Simulation summary

PBE predicts that Cu/Ru(0001) at −1% strain, 150 °C, 100 Pa (remark: counted from water less hydrogen) has a ΔE(O*) of 0.70 eV.
DFT-PBE predicts that the (111) surface plane of NaCl-type InSe (alt. termination) has an E<sub>surf</sub> of 0.12 J m⁻².